DFT results

P63/mmc MnAs(10-10) on P63/mmc Mg(0001) by r2SCAN+rVV10 -> work of interfacial separation 1.39 J/m2, shortest distance across the interface 2.52 Å, Φ(MnAs) − Φ(Mg) 1.05 eV
cubic ZnS (110)/Nb2O5 (100) junction by r2SCAN+rVV10 -> work of interfacial separation 0.447 J/m2, shortest distance across the interface 1.99 Å, dipole potential step across the interface 0.209 eV
Pnma NiSi(001) on Cmc21 Si2N2O(110) by r2SCAN+rVV10 (remark: this method failed a lab check: work of separation) -> work of interfacial separation 2.28 J/m2
Fe2B (101)/CuPN2 (110) junction by r2SCAN+rVV10 (remark: this method failed a lab check: work of separation) -> work of interfacial separation 2.74 J/m2
Fm-3m Pb(111) on Fm-3m Co2MnSn(111), fit 3 by r2SCAN+rVV10 -> work of interfacial separation 2.57 J/m2, shortest distance across the interface 2.59 Å, Φ(Pb) − Φ(Co2MnSn) -0.338 eV
Pm-3m MgPd(110) on P-4m2 Si3Ge(112) [diamond structure (110)] by r2SCAN+rVV10 (remark: this method failed a lab check: work of separation) -> work of interfacial separation 2.50 J/m2
Cmcm TlI(111) on Fm-3m CdO(100) by r2SCAN+rVV10 -> work of interfacial separation 0.517 J/m2, shortest distance across the interface 2.67 Å, dipole potential step across the interface 0.519 eV
Sn (101)/AlTi4N3 (0001) junction by r2SCAN+rVV10 -> work of interfacial separation 3.22 J/m2, shortest distance across the interface 2.81 Å, Φ(Sn) − Φ(AlTi4N3) -0.774 eV
R-3m Ba3V2O8(01-12) on I-42d CuInS2(110) by r2SCAN+rVV10 -> work of interfacial separation 0.854 J/m2, shortest distance across the interface 2.12 Å, dipole potential step across the interface -1.89 eV
Zr5Te6 (10-10)/GaGeTe (0001) junction by r2SCAN+rVV10 (remark: this method failed a lab check: work of separation) -> work of interfacial separation 0.228 J/m2
Im-3m Cs(110) on F-43m ZnS(110) by r2SCAN+rVV10 (remark: this method failed a lab check: work of separation) -> work of interfacial separation 0.709 J/m2
Cu (001)/rock salt-type TiN (001) by r2SCAN+rVV10 -> work of separation (WoS) 1.83 J/m2, work of adhesion (capped at twice the metal surface energy) 1.83 J/m2, Young's contact angle 95.4 °, interfacial distance 2.34 Å
NbC (100)/TaC (100) junction by r2SCAN+rVV10 -> work of interfacial separation 3.77 J/m2, shortest distance across the interface 2.23 Å, Φ(NbC) − Φ(TaC) 0.0890 eV
CoAl (110)/rock salt-type MgO (001) by r2SCAN+rVV10 (remark: this method failed a lab check: a work of adhesion's change between two substrates) -> work of separation (WoS) 0.710 J/m2, work of adhesion (capped at twice the metal surface energy) 0.710 J/m2, Young's contact angle 137 °
MoP2 (010)/Pt2Si (101) junction by r2SCAN+rVV10 -> work of interfacial separation 1.77 J/m2, shortest distance across the interface 2.24 Å, Φ(MoP2) − Φ(Pt2Si) -0.122 eV
Sb2Se3 (100)/Ge (110) junction by r2SCAN+rVV10 -> work of interfacial separation 0.777 J/m2, shortest distance across the interface 2.40 Å, dipole potential step across the interface -0.306 eV